Computed values

[r2SCAN] TiMo7 [Cmmm]: heat of formation = -0.09 eV per atom
[WC] C2Ge2PbSi2Ta [P2] (remark: doubtful: it includes the strain energy of another functional's geometry): heat of formation = 0.49 eV per atom
[r²SCAN+D3(BJ)] Ga2In2STe3 [P3m1]: heat of formation = -0.48 eV per atom
[r²SCAN+D3(BJ)] ThS3 [P21/m]: heat of formation = -1.85 eV per atom
[vdW-DF-C09] wurtzite AlN: heat of formation = -1.72 eV per atom; vs experimental value: formation enthalpy = -318 kJ/mol (hexagonal, 298.15 K)
[PW91] δ-NTi (remark: doubtful: it includes the strain energy of another functional's geometry): heat of formation = -2.01 eV per atom; vs experimental value: formation enthalpy = -338 kJ/mol (cubic, 298 K)
[PBEsol] CsK3 [P4/mmm]: heat of formation = 0.01 eV per atom
[PW91] Ir3RuSi8 [Cmmm] (remark: doubtful: it includes the strain energy of another functional's geometry): heat of formation = -0.39 eV per atom
[MACE-MPA-0 (machine-learned potential)] AlGaN4Sc2 [P4/mmm]: heat of formation = -1.18 eV per atom
[BLYP] AlGa3Mg2O8 [R-3m] (remark: doubtful: it includes the strain energy of another functional's geometry): heat of formation = -2.47 eV per atom
[PBEsol] Hf5N6Nb [C2/m]: heat of formation = -1.84 eV per atom
[LDA] Al3InN6Sc2 [C2/m] (remark: doubtful: it includes the strain energy of another functional's geometry): heat of formation = -1.34 eV per atom
[PBE] rhombohedral Br3CsGe [R3m]: heat of formation = -1.23 eV per atom
[SevenNet-l3i5 (machine-learned potential)] Ca3O12Ru2Sc2Sr [R3]: heat of formation = -2.45 eV per atom
[PBEsol] O4Rh2Zn [Fd-3m]: heat of formation = -1.01 eV per atom
[PET-MAD-S 1.6 (machine-learned potential)] 9R-SZn [R3m]: heat of formation = -1.02 eV per atom; vs experimental value: SZn (sphalerite, F-43m): formation enthalpy = -205.98 kJ/mol (298.15 K)
[PBEsol] Pt3S2Se4 [R3]: heat of formation = -0.41 eV per atom
[PBE] LaMn2Ir2As12 [C2/m]: heat of formation = -0.46 eV per atom
[r²SCAN+rVV10] Te6O11Br2 [Cmcm] (remark: doubtful: it includes the strain energy of another functional's geometry): heat of formation = -1.08 eV per atom
[PBE] MgCd5Te5Se [Cm]: heat of formation = -0.55 eV per atom
[PET-OMat-S (machine-learned potential)] Cr2MoN6Ti3 [P-6]: heat of formation = -0.87 eV per atom
[r²SCAN+D4] HgSSeZn [P3m1] (remark: doubtful: it includes the strain energy of another functional's geometry): heat of formation = -0.55 eV per atom
[MACE-MPA-0 (machine-learned potential)] BiSbTe3 [Cm] (remark: doubtful: it includes the strain energy of another functional's geometry): heat of formation = -0.21 eV per atom
[r2SCAN] Be5Cd3Hg3S12Zn [P31m]: heat of formation = -0.71 eV per atom